When Pd-doped Σ9 (114)[1-10] symmetric tilt grain boundary of fcc Cu (one solute atom per 1.08 nm²) is calculated with DFT-r2SCAN (remark: not checked against measurements), the energy change on moving the solute from a substitutional site in bulk Cu to its most stable site on either fracture surface is -0.26 eV.